Calculated properties

0.25 ML O(fcc)/Ir(111)-(2×2), surface Ir atom (bonded to O and 9 Ir, and to O of the adsorbate; 1.1 Å below the adsorbate-free surface's top heavy atom; one of 2 alike) beside reacted H2O2 (split into 2 × OH (on Ir)), coverage 0.98 × 10¹⁴ cm⁻²
functional: RPBE ΔSCF on r2SCAN+rVV10 geometries
remark: other products may be lower
E$_B$(Ir 4f7/2) (E$_F$ = 0, calibrated to one experimental line): 61.09 eV
Ir 4f7/2 binding energy shift relative to the substrate peak: 0.29 eV